Calculations on interstitial O near the interface of amorphous HfO2 on amorphous InGa3Zn2O8 (2.5 Å into the amorphous HfO2 from interface 1, bonded to 2 Hf + 1 O at charge +2, bonded to 3 Hf + 1 Zn at charge -2) with TASK (remark: one site in one model; includes a wider rearrangement of the stack; the defect moves or rebonds away from this site; the same calculation in HSE06 missed its lab check) yield a 0/-2 CTL referenced to the VBM of amorphous InGa₃Zn₂O₈ of 1.48 eV.
Calculations on Ga_i point defect near the interface of a-Al₂O₃ on a-InGa₃Zn₂O₈ (on the amorphous InGa₃Zn₂O₈ side of interface 1 at 1.8 Å, 4 O neighbours in the +3 state and 3 O + 1 Zn in the +1 state) with HISS (remark: one site in one model; the glass itself may hold the carrier; includes a wider rearrangement of the stack; not converged with the cell's size; an unsure charge correction; its depth differs with its charge; the same calculation in HSE06 missed its lab check) yield a +3/+1 CTL referenced to the VBM of amorphous InGa₃Zn₂O₈ of 3.52 eV.